DFT results

Cs2ScTlCl6 [Fm-3m, No. 225], (001) plane strained biaxially by +1.6% by GGA-PBEsol → calculated smallest direct gap 3.391 eV
Ga5Al3P3As5 [P3m1, No. 156] by DFT-LDA → calculated smallest direct gap 0.890 eV